First-principles data

When trigonal Sn2GeI6 (P-31m) is calculated with r2SCAN+rVV10, the mean atoms-in-molecules (AIM) basin volume for Sn is 24.9 Å³, the mean atoms-in-molecules (AIM) basin volume for Ge is 19.6 Å³ and the mean atoms-in-molecules (AIM) basin volume for I is 46.8 Å³.
We ran r²SCAN on Zr2RhAs (Amm2) and found that its mean atoms-in-molecules (AIM) basin volume for Zr is 14.6 Å³, its mean atoms-in-molecules (AIM) basin volume for Rh is 22.7 Å³ and its mean atoms-in-molecules (AIM) basin volume for As is 22.5 Å³.
We ran r²SCAN on monoclinic K2GeO2S (C2/m) and found that its mean atoms-in-molecules (AIM) basin volume for K is 21.3 Å³, its mean atoms-in-molecules (AIM) basin volume for Ge is 10.1 Å³, its mean atoms-in-molecules (AIM) basin volume for O is 19.5 Å³ and its mean atoms-in-molecules (AIM) basin volume for S is 37.3 Å³.
When hexagonal Zr6CoSn2 (P-62m) is calculated with r²SCAN, the mean atoms-in-molecules (AIM) basin volume for Zr is 18.3 Å³, the mean atoms-in-molecules (AIM) basin volume for Co is 22.2 Å³ and the mean atoms-in-molecules (AIM) basin volume for Sn is 30.2 Å³.
We ran r²SCAN on rhombohedral TiWC2 (R-3m) and found that its mean atoms-in-molecules (AIM) basin volume for Ti is 7.7 Å³, its mean atoms-in-molecules (AIM) basin volume for W is 11.1 Å³ and its mean atoms-in-molecules (AIM) basin volume for C is 11.0 Å³.
When monoclinic Zr4Ni (C2/m) is calculated with r²SCAN, the mean atoms-in-molecules (AIM) basin volume for Zr is 20.4 Å³ and the mean atoms-in-molecules (AIM) basin volume for Ni is 20.6 Å³.
When Fr2NaMnH6 (P-3m1) is calculated with r²SCAN, the mean atoms-in-molecules (AIM) basin volume for Fr is 46.7 Å³, the mean atoms-in-molecules (AIM) basin volume for Na is 10.2 Å³, the mean atoms-in-molecules (AIM) basin volume for Mn is 11.3 Å³ and the mean atoms-in-molecules (AIM) basin volume for H is 13.2 Å³.
We ran r²SCAN on monoclinic Ni3PdCu (C2/m) and found that its mean atoms-in-molecules (AIM) basin volume for Ni is 10.9 Å³, its mean atoms-in-molecules (AIM) basin volume for Pd is 14.9 Å³ and its mean atoms-in-molecules (AIM) basin volume for Cu is 10.9 Å³.